Calculated properties

Q: What does r2SCAN+rVV10 give for CoInSn2Te (P4/mmm)?
A: The Fermi-level DOS including spin-orbit effects is 0.12 per eV per atom.

Task: estimate the r2SCAN result for TiAu₂Zn₂ (Cmcm, #63).
Answer: Fermi-level DOS including spin-orbit effects 0.44 per eV per atom